DFT results

Formula; Space group; System; Functional; Remark; Result
rubidium iridium tantalum oxide (RbIrTaO6); Imm2, orthorhombic; (110) face; DFT (r2SCAN); may be polar; specific surface energy 0.87 J/m^2
Al2GeTe; I-42d, tetragonal; temperature: 300; Boltzmann equation in the hybrid HSE06; -; "average lattice thermal conductivity at 300 K (HSE06) 22.4 W/(m K); lowest directional lattice thermal conductivity at 300 K from the Boltzmann transport equation with HSE06 21.61 W/(m K); max/min LTC anisotropy at 300 K (DFT-HSE06 + BTE) 1.05; mode-averaged relative phonon linewidth ⟨Γ/ω⟩ (HSE06 + BTE, 300 K) 0.75 %; ratio of coherences' conductivity κC to total lattice thermal conductivity at 300 K (Boltzmann equation, HSE06) 0.68 %"
Ga2SeS2; R3m; -; HSE06+D3; -; formation energy per atom -0.72 eV per atom
nickel dichromate (10-1) surface; P2_1, monoclinic; -; r²SCAN+U; -; specific surface energy 0.39 J/m^2